Computed values

[PBEsol + Boltzmann transport] YAu2Si2 in I4/mmm (remark: the same calculation in r2SCAN missed its lab check): electron mean free path at 295 K, as ρλ over the phonon-limited resistivity (along a) = 10.2 nm, electron mean free path at 295 K, as ρλ over the phonon-limited resistivity (along c) = 9.53 nm, current-weighted electron mean free path at 295 K (along a) = 10.8 nm, current-weighted electron mean free path at 295 K (along c) = 9.98 nm
[r2SCAN + Boltzmann transport] Ni5Al3 in Cmmm, axes labelled so that a is shorter than b (remark: this method missed its lab check): electron mean free path at 295 K, as ρλ over the phonon-limited resistivity (along a) = 9.93 nm, electron mean free path at 295 K, as ρλ over the phonon-limited resistivity (along b) = 9.85 nm, electron mean free path at 295 K, as ρλ over the phonon-limited resistivity (along c) = 10.1 nm, current-weighted electron mean free path at 295 K (along a) = 11.2 nm, current-weighted electron mean free path at 295 K (along b) = 10.9 nm, current-weighted electron mean free path at 295 K (along c) = 11.0 nm
[PBEsol + Boltzmann transport] ScRuSi in Pnma (remark: the same calculation in r2SCAN missed its lab check; the mean free path is too short for Boltzmann transport to be reliable): electron mean free path at 295 K, as ρλ over the phonon-limited resistivity (along a) = 1.95 nm, electron mean free path at 295 K, as ρλ over the phonon-limited resistivity (along b) = 2.25 nm, electron mean free path at 295 K, as ρλ over the phonon-limited resistivity (along c) = 1.96 nm, current-weighted electron mean free path at 295 K (along a) = 2.19 nm, current-weighted electron mean free path at 295 K (along b) = 2.48 nm, current-weighted electron mean free path at 295 K (along c) = 2.16 nm
[RPBE + Boltzmann transport] LaPd in Cmcm (remark: the same calculation in r2SCAN missed its lab check): electron mean free path at 295 K, as ρλ over the phonon-limited resistivity (along a) = 6.44 nm, electron mean free path at 295 K, as ρλ over the phonon-limited resistivity (along b) = 6.67 nm, electron mean free path at 295 K, as ρλ over the phonon-limited resistivity (along c) = 6.30 nm, current-weighted electron mean free path at 295 K (along a) = 6.90 nm, current-weighted electron mean free path at 295 K (along b) = 6.90 nm, current-weighted electron mean free path at 295 K (along c) = 6.48 nm
[RPBE + Boltzmann transport] δ′-Al3Li (remark: the same calculation in r2SCAN missed its lab check): electron mean free path at 295 K, as ρλ over the phonon-limited resistivity = 16.2 nm, current-weighted electron mean free path at 295 K = 17.2 nm
[r2SCAN + Boltzmann transport] CsCl-type RuSi (remark: this method missed its lab check): electron mean free path at 295 K, as ρλ over the phonon-limited resistivity = 41.2 nm, current-weighted electron mean free path at 295 K = 46.1 nm
[PBEsol + Boltzmann transport] MnP-type NiSi in Pnma (remark: the same calculation in r2SCAN missed its lab check): electron mean free path at 295 K, as ρλ over the phonon-limited resistivity (along a) = 12.9 nm, electron mean free path at 295 K, as ρλ over the phonon-limited resistivity (along b) = 14.6 nm, electron mean free path at 295 K, as ρλ over the phonon-limited resistivity (along c) = 16.8 nm, current-weighted electron mean free path at 295 K (along a) = 13.7 nm, current-weighted electron mean free path at 295 K (along b) = 15.6 nm, current-weighted electron mean free path at 295 K (along c) = 17.1 nm
[RPBE + Boltzmann transport] LiRhAl2 in Fm-3m (remark: the same calculation in r2SCAN missed its lab check): electron mean free path at 295 K, as ρλ over the phonon-limited resistivity = 9.28 nm, current-weighted electron mean free path at 295 K = 10.0 nm
[r2SCAN + Boltzmann transport] bcc V (remark: the phonons aren't converged; the mean free path is too short for Boltzmann transport to be reliable): electron mean free path at 295 K, as ρλ over the phonon-limited resistivity = 1.20 nm, current-weighted electron mean free path at 295 K = 1.39 nm
[r2SCAN + Boltzmann transport] CaNiN in P42/mmc (remark: this method missed its lab check): electron mean free path at 295 K, as ρλ over the phonon-limited resistivity (along a) = 35.1 nm, electron mean free path at 295 K, as ρλ over the phonon-limited resistivity (along c) = 29.7 nm, current-weighted electron mean free path at 295 K (along a) = 36.3 nm, current-weighted electron mean free path at 295 K (along c) = 32.1 nm
[PBEsol + Boltzmann transport] Ta2N in P-3m1 (remark: the same calculation in r2SCAN missed its lab check): electron mean free path at 295 K, as ρλ over the phonon-limited resistivity (along a) = 6.75 nm, electron mean free path at 295 K, as ρλ over the phonon-limited resistivity (along c) = 7.66 nm, current-weighted electron mean free path at 295 K (along a) = 7.19 nm, current-weighted electron mean free path at 295 K (along c) = 7.94 nm
[RPBE + Boltzmann transport] L12 Mg3In in Pm-3m (remark: the same calculation in r2SCAN missed its lab check): electron mean free path at 295 K, as ρλ over the phonon-limited resistivity = 14.6 nm, current-weighted electron mean free path at 295 K = 15.2 nm
[r2SCAN + Boltzmann transport] Ti3AlC2 in P63/mmc (remark: this method missed its lab check): electron mean free path at 295 K, as ρλ over the phonon-limited resistivity (along a) = 12.3 nm, electron mean free path at 295 K, as ρλ over the phonon-limited resistivity (along c) = 10.2 nm, current-weighted electron mean free path at 295 K (along a) = 13.3 nm, current-weighted electron mean free path at 295 K (along c) = 11.0 nm
[r2SCAN + SOC + Boltzmann transport] Li2MgIn in Fm-3m (remark: the same calculation in r2SCAN missed its lab check): electron mean free path at 295 K, as ρλ over the phonon-limited resistivity = 13.0 nm, current-weighted electron mean free path at 295 K = 13.7 nm
[PBEsol + Boltzmann transport] TiRh3 in Pm-3m (remark: the same calculation in r2SCAN missed its lab check): electron mean free path at 295 K, as ρλ over the phonon-limited resistivity = 6.13 nm, current-weighted electron mean free path at 295 K = 7.40 nm
[PBEsol + Boltzmann transport] Ni3Sn-type MoRh3 (remark: the same calculation in r2SCAN missed its lab check): electron mean free path at 295 K, as ρλ over the phonon-limited resistivity (along a) = 5.49 nm, electron mean free path at 295 K, as ρλ over the phonon-limited resistivity (along c) = 4.51 nm, current-weighted electron mean free path at 295 K (along a) = 7.22 nm, current-weighted electron mean free path at 295 K (along c) = 6.15 nm
[r2SCAN + SOC + Boltzmann transport] B19 WIr (remark: the same calculation in r2SCAN missed its lab check): electron mean free path at 295 K, as ρλ over the phonon-limited resistivity (along a) = 5.61 nm, electron mean free path at 295 K, as ρλ over the phonon-limited resistivity (along b) = 5.60 nm, electron mean free path at 295 K, as ρλ over the phonon-limited resistivity (along c) = 7.16 nm, current-weighted electron mean free path at 295 K (along a) = 6.82 nm, current-weighted electron mean free path at 295 K (along b) = 6.52 nm, current-weighted electron mean free path at 295 K (along c) = 7.98 nm
[RPBE + Boltzmann transport] Cu2Al3 in P-3m1 (remark: the same calculation in r2SCAN missed its lab check): electron mean free path at 295 K, as ρλ over the phonon-limited resistivity (along a) = 14.9 nm, electron mean free path at 295 K, as ρλ over the phonon-limited resistivity (along c) = 13.5 nm, current-weighted electron mean free path at 295 K (along a) = 16.2 nm, current-weighted electron mean free path at 295 K (along c) = 15.3 nm
[r2SCAN + Boltzmann transport] tetragonal Mo5Si3 (remark: this method missed its lab check; the mean free path is too short for Boltzmann transport to be reliable): electron mean free path at 295 K, as ρλ over the phonon-limited resistivity (along a) = 3.82 nm, electron mean free path at 295 K, as ρλ over the phonon-limited resistivity (along c) = 3.68 nm, current-weighted electron mean free path at 295 K (along a) = 4.24 nm, current-weighted electron mean free path at 295 K (along c) = 4.22 nm
[r2SCAN + SOC + Boltzmann transport] LiPt in P-6m2 (remark: the same calculation in r2SCAN missed its lab check): electron mean free path at 295 K, as ρλ over the phonon-limited resistivity (along a) = 18.5 nm, electron mean free path at 295 K, as ρλ over the phonon-limited resistivity (along c) = 26.0 nm, current-weighted electron mean free path at 295 K (along a) = 19.8 nm, current-weighted electron mean free path at 295 K (along c) = 26.4 nm
[PBEsol + Boltzmann transport] NbRh in Pmma (remark: the same calculation in r2SCAN missed its lab check; the lattice has imaginary phonons at 295 K in one or more functionals; the mean free path is too short for Boltzmann transport to be reliable): electron mean free path at 295 K, as ρλ over the phonon-limited resistivity (along a) = 2.25 nm, electron mean free path at 295 K, as ρλ over the phonon-limited resistivity (along b) = 2.03 nm, electron mean free path at 295 K, as ρλ over the phonon-limited resistivity (along c) = 2.87 nm, current-weighted electron mean free path at 295 K (along a) = 2.69 nm, current-weighted electron mean free path at 295 K (along b) = 2.74 nm, current-weighted electron mean free path at 295 K (along c) = 3.27 nm
[r2SCAN + SOC + Boltzmann transport] Al6Re in Cmcm (remark: the same calculation in r2SCAN missed its lab check): electron mean free path at 295 K, as ρλ over the phonon-limited resistivity (along a) = 6.03 nm, electron mean free path at 295 K, as ρλ over the phonon-limited resistivity (along b) = 6.32 nm, electron mean free path at 295 K, as ρλ over the phonon-limited resistivity (along c) = 4.91 nm, current-weighted electron mean free path at 295 K (along a) = 6.60 nm, current-weighted electron mean free path at 295 K (along b) = 7.13 nm, current-weighted electron mean free path at 295 K (along c) = 5.71 nm
[RPBE + Boltzmann transport] Al4Ca in I4/mmm (remark: the same calculation in r2SCAN missed its lab check): electron mean free path at 295 K, as ρλ over the phonon-limited resistivity (along a) = 7.57 nm, electron mean free path at 295 K, as ρλ over the phonon-limited resistivity (along c) = 7.08 nm, current-weighted electron mean free path at 295 K (along a) = 8.47 nm, current-weighted electron mean free path at 295 K (along c) = 7.55 nm
[RPBE + Boltzmann transport] L12 PdCu3 in Pm-3m (remark: the same calculation in r2SCAN missed its lab check): electron mean free path at 295 K, as ρλ over the phonon-limited resistivity = 26.1 nm, current-weighted electron mean free path at 295 K = 28.7 nm